Calculated properties

Task: estimate the r2SCAN+rVV10 result for AgCdInS3 (Cm) (at 300 K).
Answer: lattice thermal conductivity 1.1 W m⁻¹ K⁻¹, κL (isotopically pure) 1.1 W m⁻¹ K⁻¹, κph with boundary scattering for 100 nm grains 0.85 W m⁻¹ K⁻¹, phonon thermal diffusivity 0.69 mm²/s, isochoric heat capacity per unit volume 1.56 MJ/(m³ K) and anharmonic linewidth/frequency (heat-capacity-weighted, %) 3.6

Task: estimate the r2SCAN+rVV10 result for Cs3Na2SnP3 (Cmce) (at 300 K).
Answer: a-axis phonon thermal conductivity κph 0.97 W m⁻¹ K⁻¹, lattice thermal conductivity κl in the b direction 1.1 W m⁻¹ K⁻¹ and lattice thermal conductivity along the c axis 0.66 W m⁻¹ K⁻¹

Task: estimate the r2SCAN result for MgPtTeO6 (P-31c) (at 300 K).
Answer: a-axis phonon thermal conductivity κph 23 W m⁻¹ K⁻¹, lattice thermal conductivity κl in the b direction 23 W m⁻¹ K⁻¹ and lattice thermal conductivity along the c axis 5.8 W m⁻¹ K⁻¹

Task: estimate the r2SCAN+U result for Bi2FePd3O8 (P-1) (at 600 K) (remark: metallic, and in good metals electrons carry most of the heat; the lattice part leaves out scattering by electrons, so may be too high).
Answer: lattice thermal conductivity 2.4 W m⁻¹ K⁻¹, κL (isotopically pure) 2.4 W m⁻¹ K⁻¹, κph with boundary scattering for 100 nm grains 2.0 W m⁻¹ K⁻¹, phonon thermal diffusivity 0.78 mm²/s, isochoric heat capacity per unit volume 3.08 MJ/(m³ K) and anharmonic linewidth/frequency (heat-capacity-weighted, %) 3.7

Q: What does r2SCAN+rVV10 give for CdSnSb2 (I-42d) (at 600 K)?
A: The a-axis phonon thermal conductivity κph is 2.2 W m⁻¹ K⁻¹, the lattice thermal conductivity κl in the b direction is 2.2 W m⁻¹ K⁻¹ and the lattice thermal conductivity along the c axis is 2.3 W m⁻¹ K⁻¹.

Task: estimate the r2SCAN result for Cu4CoGe2S7 (C2) (at 300 K).
Answer: a-axis phonon thermal conductivity κph 8.0 W m⁻¹ K⁻¹, lattice thermal conductivity κl in the b direction 7.8 W m⁻¹ K⁻¹ and lattice thermal conductivity along the c axis 8.0 W m⁻¹ K⁻¹

Q: What does r2SCAN+rVV10 give for strontium zirconium selenide (SrZrSe3) (Pnma) (at 600 K)?
A: The a-axis phonon thermal conductivity κph is 0.70 W m⁻¹ K⁻¹, the lattice thermal conductivity κl in the b direction is 1.6 W m⁻¹ K⁻¹ and the lattice thermal conductivity along the c axis is 0.61 W m⁻¹ K⁻¹.

Task: estimate the r2SCAN result for orthorhombic barium digermanide (at 600 K).
Answer: lattice thermal conductivity 0.56 W m⁻¹ K⁻¹, κL (isotopically pure) 0.57 W m⁻¹ K⁻¹, κph with boundary scattering for 100 nm grains 0.50 W m⁻¹ K⁻¹, phonon thermal diffusivity 0.42 mm²/s, isochoric heat capacity per unit volume 1.34 MJ/(m³ K) and anharmonic linewidth/frequency (heat-capacity-weighted, %) 5.8

Q: What does r2SCAN+rVV10 give for scandium(III) selenide (Sc2Se3) (P2_1/m) (at 600 K)?
A: The lattice thermal conductivity is 2.0 W m⁻¹ K⁻¹, the κL (isotopically pure) is 2.1 W m⁻¹ K⁻¹, the κph with boundary scattering for 100 nm grains is 1.6 W m⁻¹ K⁻¹, the phonon thermal diffusivity is 1.2 mm²/s, the isochoric heat capacity per unit volume is 1.68 MJ/(m³ K) and the anharmonic linewidth/frequency (heat-capacity-weighted, %) is 3.3.

Q: What does r2SCAN+U give for YTiSi2O7 (C2) (at 300 K)?
A: The a-axis phonon thermal conductivity κph is 8.2 W m⁻¹ K⁻¹, the lattice thermal conductivity κl in the b direction is 5.8 W m⁻¹ K⁻¹ and the lattice thermal conductivity along the c axis is 7.4 W m⁻¹ K⁻¹.

Task: estimate the r2SCAN result for antifluorite potassium oxide (Fm-3m) (at 300 K).
Answer: lattice thermal conductivity 3.9 W m⁻¹ K⁻¹, κL (isotopically pure) 3.9 W m⁻¹ K⁻¹, κph with boundary scattering for 100 nm grains 3.3 W m⁻¹ K⁻¹, phonon thermal diffusivity 2.1 mm²/s, isochoric heat capacity per unit volume 1.82 MJ/(m³ K) and anharmonic linewidth/frequency (heat-capacity-weighted, %) 7.4

Q: What does r2SCAN give for PdPtF6 (R-3) (at 600 K)?
A: The lattice thermal conductivity is 4.2 W m⁻¹ K⁻¹, the κL (isotopically pure) is 4.2 W m⁻¹ K⁻¹, the κph with boundary scattering for 100 nm grains is 3.5 W m⁻¹ K⁻¹, the phonon thermal diffusivity is 1.4 mm²/s, the isochoric heat capacity per unit volume is 3.00 MJ/(m³ K) and the anharmonic linewidth/frequency (heat-capacity-weighted, %) is 6.9.